Simulation summary

formula, symmetry, functional, result
Heusler Cu2MnSn, -, r2SCAN, interband ε2 (3 eV) 15; interband ε2 (5 eV) 8.8
MgPt3Ti2, #65, r2SCAN, nearest neighbours (Ti–Pt) 2.71 Å; nearest neighbours (Mg–Pt) 2.74 Å
C14H18CuN4O14, P-1, r2SCAN+rVV10, elastic constant (C24) 1.6 GPa; elastic constant (C25) 3.7 GPa; elastic constant (C26) 3.2 GPa; elastic constant (C34) 12.9 GPa; elastic constant (C35) 3.3 GPa; elastic constant (C36) 5.8 GPa
Ba4Au3Sn, Pmm2, r2SCAN, states at the Fermi level 0.65 per eV per atom
orthorhombic AlNbTi2, -, r2SCAN, elastic constant (C44) 52.7 GPa; elastic constant (C55) 68.7 GPa; elastic constant (C66) 52.0 GPa
Ga2RuSc8, #12, r2SCAN, nearest neighbours (Sc–Ru) 2.58 Å; nearest neighbours (Sc–Ga) 2.80 Å
C8H4CuN2O4, #62, r2SCAN+rVV10, "electrons per atom (filled shells, Cu 3d) 9.3; band centre from the valence band top (filled shells, Cu 3d) -2.58 eV; electrons per atom (filled shells, C 2p) 2.3; band centre from the valence band top (filled shells, C 2p) -6.41 eV; electrons per atom (filled shells, O 2p) 4.7; band centre from the valence band top (filled shells, O 2p) -4.65 eV"
Ca2CsF7Rb2, #139, r2SCAN, electron density of states mass 0.59 m_e; effective density of conduction states at 300 K 1.2e+19 per cm³; distance to the next conduction band 1.26 eV; hole mass 16 m_e; hole density of states mass 16 m_e; effective density of valence states at 300 K 1.7e+21 per cm³